Q: What does scalar-relativistic PBE0 give for the Ge + Ru system (two neutral atoms in free space) (ΔE = E_pair − ΣE_atom, lowest electronic state identified) (remark: not checked against measurements)?
A: The interaction potential at an internuclear distance of 1.3 Å is 36.47 eV, the interaction potential at an internuclear distance of 1.4 Å is 21.55 eV, the interaction potential at an internuclear distance of 1.5 Å is 12.09 eV, the interaction potential at an internuclear distance of 1.6 Å is 5.928 eV, the interaction potential at an internuclear distance of 1.8 Å is -0.477 eV and the interaction potential at an internuclear distance of 2 Å is -2.663 eV.

Q: What does r²SCAN-D4/SMD//B3LYP-D4 give for the aqueous reaction H3PO4 + In(OH)2(OInF(OH)(H2O))(H2O) → P(O)(OH)2(OInF(OH)(H2O)) + In(OH)3(H2O) (1 M undissociated species in pure water, implicit solvent only) (remark: checked against only a few measurements)?
A: The reaction Gibbs energy ΔrG at 25 °C is -1.2 kJ mol⁻¹.